Simulation summary

Q: What does SG4 give for Hf6Sn2Ge (space group P-62m) (remark: doubtful: it includes the strain energy of another functional's geometry)?
A: The energy of formation is -0.57 eV/atom.

Task: estimate the DFT-r2SCAN result for Ag2Cu5 (space group R-3m).
Answer: energy of formation 0.11 eV/atom

Q: What does DFT-r2SCAN give for Cs2PbCl2At2 (space group I4/mmm)?
A: The energy of formation is -1.70 eV/atom.

Task: estimate the DFT-HSE06 result for Ga6PSb3As2 (space group C2).
Answer: energy of formation -0.32 eV/atom

Task: estimate the SCAN+rVV10 result for Cs6P2Se5S (space group Cm) (remark: doubtful: it includes the strain energy of another functional's geometry).
Answer: energy of formation -1.06 eV/atom

Q: What does DFT-r2SCAN give for Nb2AsP (space group Imm2)?
A: The energy of formation is -0.94 eV/atom.

Q: What does DFT-PBEsol give for Fr3RbCuAg3 (space group Fmmm)?
A: The energy of formation is 0.35 eV/atom.

Task: estimate the SevenNet-0 (machine-learned potential) result for KLiRhF6 (space group P312).
Answer: energy of formation -2.19 eV/atom

Task: estimate the MACE-MPA-0 (machine-learned potential) result for ordered La4AlSbSe0.5S1.5 (space group C2/m).
Answer: energy of formation -1.36 eV/atom

Task: estimate the MS-B86bl result for W2IrRh5 (space group Amm2).
Answer: energy of formation -0.32 eV/atom

Task: estimate the DFT-PBEsol result for Ba2Mg6Si2Ge (space group Amm2).
Answer: energy of formation -0.29 eV/atom

Q: What does r²SCAN-L give for TaPt5 (space group Cmmm) (remark: doubtful: it includes the strain energy of another functional's geometry)?
A: The energy of formation is -0.51 eV/atom.

Task: estimate the RPA@r²SCAN result for TaV2N3 (space group R32).
Answer: energy of formation -1.20 eV/atom

Task: estimate the rev-vdW-DF2 result for MoReS4 (space group Pc).
Answer: energy of formation -0.73 eV/atom

Task: estimate the DFT-r2SCAN result for Zr3AlN (space group Cmcm).
Answer: energy of formation -1.12 eV/atom

Task: estimate the DFT-PBEsol result for Fe4ZnGa (space group C2/m).
Answer: energy of formation -0.07 eV/atom